| Compound | Case | Functional | Remark | Result |
|---|---|---|---|---|
| clean Mo(110) surface | bis(ethylbenzene)molybdenum adsorbed on a full inhibitor layer of trimethoxy(propyl)silane (bound by Si(nPr)(OMe)3 → SiC5H13O2* + CH2O* + ½ H2; 2.0 per nm²), in-plane cell area 1.54 nm² | rev-vdW-DF2//r2SCAN+rVV10 | not checked against measurements | molecular adsorption energy (negative if bound) -0.74 eV |
| *Ta(NH₂)Br + *H → *Ta(NH₂) + *HBr step over N-terminated ε-phase TaN(101̄1) | - | optB88-vdW//rev-vdW-DF2 | this method puts whole depositions too far uphill | reaction energy (each species adsorbed separately) 2.91 eV |